First-principles data

| Formula | System | Theory | Remark | Result |
|---|---|---|---|---|
| gaseous GaMe2(NEt2) | name: (diethylamido)dimethylgallium | binary-encounter-Bethe (BEB) theory on Hartree-Fock orbitals with an ωB97M-V threshold | not checked against measurements | 8 eV total electron ionisation (EI) cross-section 0.0529 Å²; 10 eV total electron ionisation (EI) cross-section 0.459 Å²; 12 eV total electron ionisation (EI) cross-section 1.07 Å²; 15 eV total electron ionisation (EI) cross-section 2.71 Å²; 20 eV total electron ionisation (EI) cross-section 7.58 Å²; 30 eV total electron ionisation (EI) cross-section 14.6 Å² |
| gas-phase dissociative ionization e⁻ + SnMe2(SiH3) → SnMe(SiH3)⁺ (rearranged) + CH3 + 2 e⁻ | - | B2GP-PLYP-D3(BJ)//ωB97X-D3(BJ) | not checked against measurements | 0 K thermochemical limit for the reaction 8.79 eV |
| gas-phase ion-pair dissociation e⁻ + Si2H5Cl → Si2H5⁺ + Cl⁻ + e⁻ | parent molecule: chlorodisilane | ωB97M-V//ωB97X-D3(BJ) | not checked against measurements | 0 K thermochemical limit for the reaction 8.49 eV |
| gas-phase dissociation GeMeBr2⁻ → GeBr2 + CH3⁻ | - | ωB97M-V//ωB97X-D3(BJ) | not checked against measurements | dissociation energy at 0 K 4.25 eV |